Simulation summary

Within rev-vdW-DF2, SiH3Cl* → SiH3* + Cl* on the Si-terminated Mo3Si(110) surface with 3.7 PF3/nm² preadsorbed (in-plane cell area 1.35 nm²) (remark: the layer rearranges into a higher form than its reference, and a lower one may exist) is found to have a r(Si···Cl) of the scissile bond in the transition structure of 2.59 Å, a magnitude of the imaginary vibrational wavenumber at the saddle point, slab kept rigid of 111 cm^-1, a net atomic Bader charges summed over the adsorbate in the transition state of -0.64 e and a ΔZPE‡ (forward) of -0.04 eV.

Within PBEsol on HSE06 geometries, an As dangling bond (backed by one Al, one Ga and one In) with added F (charge -1; spin moment 1 μB; 0.3 Å into the In0.5Ga0.5As from the interface; nearest its centre are Al at 1.5 Å, F at 1.6 Å and As at 1.6 Å) in a stack of Al2O3 on As-terminated In0.5Ga0.5As(001) (remark: atoms' shifts narrowly missed their lab check; one small model of the interface; the alloy is an ordered stand-in; the passivant doesn't stay bonded at the defect; the defect has rebonded away from its first site) is found to have a defect-induced initial-state In 3d CLS of a single atom at 4.3 Å from the centre of the defect of 0.02 eV, a defect-induced initial-state O 1s CLS of a single atom at 4.5 Å from the centre of the defect of -0.04 eV, a defect-induced initial-state Al 2p CLS of a single atom at 4.5 Å from the centre of the defect of 0.11 eV, a defect-induced initial-state As 3d CLS of a single atom at 4.7 Å from the centre of the defect of 0.63 eV and a defect-induced initial-state O 1s CLS of a single atom at 4.8 Å from the centre of the defect of -0.30 eV.

the ZrSSe/SnSe2 heterobilayer (ZrSSe on top, ordered Se-Zr-S from the bottom) at the midpoint between the AbC AbC and AbC BcA stackings (sites labeled bottom to top, uppercase for anions and lowercase for cations, strained to the same lattice parameter) was studied in rev-vdW-DF2 (remark: not checked against measurements), where its Δφ (electrostatic potential in vacuum, above minus below) equals 59.9 mV.

Within binary-encounter-Bethe (BEB) theory on Hartree-Fock orbitals with an ωB97M-V threshold, gaseous NF3 (name: nitrogen trifluoride) (remark: this method missed its lab check) is found to have a peak electron-impact total ionization cross section (TICS) of 4.43 Å².

Within rev-vdW-DF2, the band of the O-H stretch of hydrogen-bonded OH bonded to two Hf (3 modes per cell) at the reacting site before the step N-H* + MoO2Cl2 → N-MoO2Cl* + HCl on aminated monoclinic HfO2(001), with 3.8 bridging NH2 and 3.8 bridging OH per nm² (1.1 nm² cell) (remark: such values missed their lab check in r2SCAN+rVV10) is found to have a harmonic vibrational frequency (intensity-weighted average) of 2900 cm^-1.

Hf0.5Zr0.5O2 (Pca2₁) doped with Ce at 12.5% of the cation sublattice (0% biaxially strained (111) film, disorder represented by a single Hf14Zr14Ce4O64 SQS, concerted polarization flip via Pbcm as the oxygens pass between cations from one side of their plane to the other) was studied in r2SCAN (remark: the same calculation in r2SCAN+rVV10 missed its lab check; real films switch at far lower fields), where its forward intrinsic coercive field (maximum-slope estimate from the switching path) equals 15.2 MV/cm and its Ec (intrinsic, max. path slope, backward) equals 15.3 MV/cm.

Interstitial Ir in α-Al2O3 (R-3c) (charge 0, spin 1/2, about C1 symmetry, nucleus: Al with 5 O at 1.80 to 2.02 Å, 2.4 Å from the atom with the most spin) was studied in HSE06 (remark: this charge is never the stable one), where its net spin within the atom's Voronoi cell equals -0.010 electrons, its local s-channel spin population (PAW-sphere projection) equals -0.002 electrons, its integrated p spin density inside the atomic PAW sphere equals -0.003 electrons and its Nd↑ − Nd↓ in the atom's PAW sphere equals -0.001 electrons.

Within r2SCAN+rVV10, a C atom (bonded to 2 H, N and C) of intact adsorbed HNEtMe on bare Mo(110) surface (surface coverage 0.89 nm⁻²) is found to have a carbon–hydrogen bond length of 1.10 Å, a carbon–nitrogen bond length of 1.49 Å, a r(C-C) of 1.51 Å and a height above the topmost non-hydrogen atom of the adsorbate-free surface of 3.2 Å.

Within RPBE on rescaled r2SCAN geometries, a free-standing 1.03 nm diameter [10-10] nanowire of Pd2Al3 (P-3m1) (38 atoms per repeat, as Al22Pd16, 300 K, current along the wire) (remark: not checked against measurements) is found to have a G_ball (ΔEF = -0.2 eV) of 4.91 G₀, a G_ball (ΔEF = -0.1 eV) of 3.27 G₀, a G_ball (ΔEF = +0.1 eV) of 4.18 G₀ and a G_ball (ΔEF = +0.2 eV) of 4.97 G₀.

Within r2SCAN on HSE06 geometries, Ti on Hf's site next to Y on Hf's site in HfZrO4 (Pc) (polar orthorhombic phase, Hf and Zr in alternate (001) planes, charge 0, spin 1/2, about C1 symmetry, nucleus: Y with 7 O at 2.14 to 2.55 Å, part of the defect, 4.67 Å from the atom with the most spin) (remark: a lower, rearranged state exists) is found to have a net spin within the atom's Voronoi cell of 0.002 electrons.

a free-standing (110) film of 10 cation layers cut from rock salt (Fm-3m) ZnO (2×2 cell, with 3 HF taken up on each face per 51 Å² cell) was studied in LDA on r2SCAN+rVV10 geometries (remark: not checked against measurements; sensitive to the arrangement of H), where its unsigned vacuum potential jump ΔV_vac between opposite faces equals 0.00 eV.

H interstitial near the amorphous Al2O3/amorphous SiO2 interface (d = 3.0 Å from interface 1 into a-Al2O3, bonding: 1 O (q = +1), 2 Al (q = -1), EF = VBM of a-Al2O3, reference: molecular H2) was studied in HSE06 (remark: one site in one model; includes a wider rearrangement of the stack; the H stays a proton, with its electrons on the stack's own atoms; not checked against measurements), where its formation energy, charge state 0 equals 1.58 eV.